Calculated properties

Compound	Space group	Case	Theory	Remark	Result
CsH6AsC2Se2	C2/c	silicon dopant on an arsenic site, 1-in-4 replacement	DFT (PBEsol)	-	total spin moment ms of the cell 1 μB; max. atomic spin moment ms 0.259 μB
CuSn4	P4/nbm	-	N12	-	density of states within about 0.2 eV of the Fermi energy 0.426 states/eV per atom
NaReF6	Fm-3m	(110) surface, 8.9 Å film	r2SCAN+D3(BJ)-ATM	-	conduction band minimum below the vacuum level 5.93 eV
Mo2Re2S7Se	Pm	neutral Mo vacancy (next to 5 S and 1 Se), 24-atom cell, from the pure elements	rev-vdW-DF2	doubtful: it includes the strain energy of another functional's geometry	defect formation energy 4.00 eV
FePt3	P4/mmm	zinc dopant on an iron site, 1-in-8 replacement	r2SCAN meta-GGA	-	density of states within about 0.4 eV of the Fermi energy 0.693 states/eV per atom; spin polarization near the Fermi level -0.52 %; total spin moment ms of the cell 5.019 μB; max. atomic spin moment ms 3.542 μB
NiCu3Al6	P3m1	(11-20) surface, 4.1 Å film	EAM (force field)	-	surface energy 1.14 J/m²
GaIn6N8Y	P-42m	-	HSE06 hybrid DFT	-	theoretical widest band gap in the vicinity of the Fermi level 1.366 eV; theoretical ε(lowest unoccupied) − ε(highest occupied) 1.366 eV
Al4Ba2CuGa3	P-4m2	neutral barium vacancy defect, simulation box of 30 atoms	r2SCAN meta-GGA	-	average nearest-neighbor outward relaxation at the defect site -0.052 Å; displacement d_max of the most displaced host atom 0.309 Å
AsIn3P2(010) surface	Cc	film thickness 12.6 Å	DFT-LDA	doubtful: it includes the strain energy of another functional's geometry	surface energy 0.71 J/m²
Al6Sc2Zr	P6/mmm	neutral antisite aluminum on the scandium sublattice, simulation box of 54 atoms	DFT (PBEsol)	-	density of states within about 0.4 eV of the Fermi energy 0.386 states/eV per atom
Al4S2SeTe	Cm	-	HSE06+D3(BJ)	-	absorption edge at α = 10 μm⁻¹ 3.289 eV; spectral reflectance at 589 nm 20.99 %; index of refraction at 589 nm 2.691; k at 589 nm 0.004; index of refraction at 193 nm 2.413; k at 193 nm 2.418
Mo3NbS4Se4	Pmm2	iodine dopant on a sulfur site (next to 3 Mo), 1-in-16 replacement	optB88-vdW	-	density of states within about 0.4 eV of the Fermi energy 0.282 states/eV per atom
C2Cr4PZn(11-20) surface	P-6m2	film thickness 4.3 Å	DFT-LDA	doubtful: it includes the strain energy of another functional's geometry	surface energy 2.68 J/m²
Mg2Pb2S3Se	Pm	antimony dopant on a sulfur site (site 3 of 3), 1-in-12 replacement	DFT (PBEsol)	-	theoretical widest band gap in the vicinity of the Fermi level 0.485 eV; theoretical ε(lowest unoccupied) − ε(highest occupied) 0.000 eV
Al3Ir6Rh6Ti	Fmm2	-	HSE06 hybrid DFT	-	theoretical energy gap 0.00 eV
Sr3PbO5	P-43m	-	HSE06 hybrid DFT	-	theoretical energy gap 1.74 eV